Simulation summary

formula & symmetry & system & method & remark & result & measured \\
\hline
Ga4Al4Se7S & P3m1 & - & RS-DDH & - & computed maximum gap around the Fermi energy 2.046 eV; computed energy gap between occupied and unoccupied states 2.046 eV & - \\
ordered In₀.₆Al₀.₄P & C2/m & (010) slab, 5.6 Å thick layer & r2SCAN+SOC & - & density of states N(E) averaged over approximately EF ± 0.2 eV 0.444 states/eV per atom & - \\
Ti₂TaMoC₃ & P-1 & - & DFT-r2SCAN & - & density of states N(E) averaged over approximately EF ± 0.4 eV 0.416 states/eV per atom; mixing enthalpy with respect to C2/m Ti₂Ta₂C₃ and C2/m Ti₂Mo₂C₃ 6.867 meV atom⁻¹ & - \\
Ta8Nb5 & P-1 & (100) surface, 5.2 Å film & DFT-HSE06 & - & density of states N(E) averaged over approximately EF ± 0.2 eV 0.878 states/eV per atom & - \\
InCr₃VTe₈ & R3m & neutral tellurium vacancy (Vac_Te) (next to 3 Cr), 26-atom supercell & PBEsol+DMFT & - & maximum PM-phase persistent d-shell moment 3.895 μ_B; maximum equal-time d-shell moment 4.036 μ_B & - \\
CrAsSe & Pca2₁ & neutral chromium vacancy (V_Cr), 24-atom supercell & PBEsol+DMFT & - & maximum PM-phase persistent d-shell moment 3.391 μ_B; maximum equal-time d-shell moment 3.597 μ_B & - \\
Fe6BSi2 & P-62m & - & DFT-HSE06 & doubtful: it includes the strain energy of another functional's geometry & E_form -0.13 eV per atom & - \\
Pt₃Sn₂ & Pnma & - & DFT-r2SCAN & - & average volume per atom 18.7 A^3/atom & - \\
Cd₃Zn₃Te₄Se₂ & Cm & - & DFT-r2SCAN & - & computed energy gap 0.84 eV & - \\
Hf₂TiMoN₂ & Amm2 & (010) slab, 7.5 Å thick layer & optB88-vdW & - & WF 3.94 eV & - \\
ordered Cd₀.₅Hg₀.₅S₀.₂₅Te₀.₇₅ & R3m & - & SCAN+rVV10 & doubtful: it includes the strain energy of another functional's geometry & E_form -0.28 eV per atom & - \\
NaPSe₃ & P-1 & (100) slab, 17.6 Å thick layer & DFT-PBEsol & - & electron affinity (EA) 4.30 eV & - \\
Zr₃NbC₄ & Cmmm & - & DFT-PBEsol & - & density of states N(E) averaged over approximately EF ± 0.4 eV 0.257 states/eV per atom & - \\
Co4Pd5Ni4 & I4/m & - & EAM (force field) & - & average volume per atom 12.7 A^3/atom & - \\
Rh₃Ni₄ & - & film with its surfaces parallel to the (001) planes, approximately 12 Å thick, {100} in cubic notation & DFT-HSE06 & - & computed energy gap 0.00 eV & - \\
MgScZr & I4mm & - & PET-OMat-S (machine-learned potential) & - & K0 54 GPa & - \\
Ta₅Ru₆Cu & Immm & neutral ruthenium vacancy (V_Ru) (14-fold site), 24-atom supercell & DFT-r2SCAN & - & mean outward displacement of first-shell atoms from the defect site -0.033 Å; maximum displacement of a host atom from its unrelaxed position 0.101 Å & - \\
ordered Ta₀.₂₅Nb₀.₇₅N & Amm2 & neutral niobium vacancy (V_Nb) (site 3 of 3), 24-atom supercell & LAK & - & computed energy gap between occupied and unoccupied states 0.000 eV & - \\
RaMnSbF & P4/nmm & (100) surface, 9.0 Å film & DFT-PBEsol & not the ground state & magnetic moment 0.77 μ_B/atom & - \\
andalusite (Al₂SiO₅) & - & - & PBE0-1/3 & - & computed maximum gap around the Fermi energy 8.478 eV; computed energy gap between occupied and unoccupied states 8.478 eV & band gap = 9.2 eV (andalusite, 300 K, normal-incidence specular reflectance) \\
La₅Lu₃Si₈O₂₈ & P1 & - & DFT-r2SCAN & - & hole effective mass (harmonic mean over directions) 4.996 m_e; highest Gamma-point phonon wavenumber of the calculated cell 1018 1/cm; mixing enthalpy with respect to P43212 Lu₂Si₂O₇ and P43212 La₂Si₂O₇ 20.33 meV atom⁻¹ & - \\
CSiO₄ & P2₁ & neutral oxygen vacancy (V_O) (site 2 of 4), 24-atom supercell, referenced to the pure elements & PBEsol+D3 & doubtful: it includes the strain energy of another functional's geometry & defect formation energy 4.63 eV & - \\
IrNiCuAlGa₂ & I4mm & - & v2-sregTM & - & density of states N(E) averaged over approximately EF ± 0.4 eV 0.294 states/eV per atom & - \\
MgPbSSe & P2/m & - & WC & doubtful: it includes the strain energy of another functional's geometry & E_form -0.92 eV per atom & - \\
FeCo₃ & I4/mmm & - & DFT-r2SCAN & - & second-order elastic constant C13 182.4 GPa; second-order elastic constant C33 226.4 GPa; second-order elastic constant C44 131.7 GPa; largest on-site spin moment 2.904 μ_B; Hill-averaged Poisson ratio 0.350; aggregate compressional wave velocity VP 5.754 km s⁻¹ & - \\
Rb₂SeF₄Br₂ & I4/mmm & - & DFT-HSE06 & - & computed maximum gap around the Fermi energy 2.791 eV; computed energy gap between occupied and unoccupied states 2.791 eV & - \\
Rb₂IrO₂F₄ & C2/m & oxygen-site sulfur (S_O), site fraction 1/8 & r2SCAN+rVV10 & doubtful: it includes the strain energy of another functional's geometry & ΔE_sub 1.99 eV & - \\
VNi₂Te₃ & P2₁/m & - & DFT (LDA) & - & density of states N(E) averaged over approximately EF ± 0.4 eV 0.712 states/eV per atom & - \\
Sn₄PtS₉Se & Cm & sulfur-site bromine (Br_S) (site 9 of 9), x_Br = 5.56% & rVV10 & - & computed maximum gap around the Fermi energy 0.722 eV; computed energy gap between occupied and unoccupied states 0.000 eV & - \\
Pb₂TaRuO₆ & R-3 & lead-site thallium (Tl_Pb), site fraction 1/6 & DFT-r2SCAN & - & lattice parameter a 5.668 Å; c lattice constant 13.81 Å; average distance from the dopant site to its 12 nearest neighbors 2.874 Å; relative change in mean atomic volume 0.046 % & - \\
Cu₁₂GaGe₃ & Fmm2 & - & DFT-r2SCAN & - & mean bond length at the Ga site for 12-fold coordination 2.590 Å & - \\
ZrNi₈Zn₃ & P3m1 & neutral nickel vacancy (V_Ni) (site 1 of 4), 36-atom supercell, referenced to the pure elements & r2SCAN+rVV10 & - & defect formation energy 1.40 eV & - \\